| Compound | Symmetry | Case | Theory | Remark | Result | experimental value |
|---|---|---|---|---|---|---|
| WRuO4 (tungsten ruthenium oxide) | P-421m | (001)-oriented surface, d_slab = 17.0 Å | PBEsol | - | surface energy γ 1.92 J m⁻² | - |
| intermetallic MoAl5 | P6322 | neutral point defect V_Al (site 2 of 3), Al-rich environment, 48 atoms per supercell | r2SCAN | doubtful | defect formation energy 2.03 eV | - |
| Zn2Hg2S3Se | Pmm2 | - | PBE | - | density 6.061 g/cm^3; average nearest-neighbor distance ⟨d_NN⟩ 2.448 Å; cell parameter a 4.077 Å; unit-cell parameter b 8.104 Å; lattice parameter c 5.862 Å; mean Zn–neighbor distance (4 nearest neighbors) 2.411 Å | - |
| Ge5Si | P3m1 | point defect Ga_Ge (site 7 of 10), x_Ga = 10% | r2SCAN | - | cell parameter a 3.943 Å; lattice parameter c 19.86 Å; mean dopant–neighbour distance over the 4 closest atoms 2.467 Å; change in average atomic volume 0.016 % | - |
| NbSiAs | - | (100) film, thickness ≈ 10 Å, Sn substituted for the outermost As | r2SCAN | - | WF 4.45 eV | - |
| FeB-type TiSi | Pnma | (100) surface, 16.3 Å film | PBEsol | - | density of states within about 0.2 eV of the Fermi energy 0.520 states/eV per atom | - |
| rhombohedral Bi2Se3 | R-3m | - | HSE06@PBE | - | calculated minimum direct band gap 0.518 eV | band gap 0.27 eV (tetradymite, 298 K) |
| Cs2GeCl6 | Fm-3m | (111) surface, 5.7 Å film | HSE06@PBE | - | calculated electronic band gap 3.80 eV | - |
| InGaN2 (indium gallium nitride) | P3m1 | neutral point defect V_N (site 1 of 6), 36-atom simulation cell, with respect to the elemental phases | PBE | - | defect formation energy 2.24 eV | - |
| cubic In2O3 | - | - | r2SCAN | - | calculated largest E_g near the Fermi energy 1.424 eV; calculated E_LUMO − E_HOMO 1.424 eV | band gap 2.8 eV (indirect) |
| BiSbTe3 | - | neutral point defect Bi_Te (next to 2 Bi and 1 Sb) in a sheet, periodic cell with 20 atoms | SCAN | doubtful: the moment doesn't fit the electron count, so bands are partly filled on this k-mesh | net spin magnetization integrated over the cell 0.833 μB; largest local magnetic moment (spin contribution) 0.102 μB | - |
| ZrSnS4 (zirconium tin sulfide) | P2/m | - | r2SCAN+rVV10 | - | enthalpy of formation -1.17 eV per atom | - |